Computed values

DFT (PBEsol) run on PdPt3Si4 in Cm, #8 finished: volume = 15 Å3/atom
SCAN+rVV10 run on Ag2Al3 in I4/mmm, #139 finished: volume = 16 Å3/atom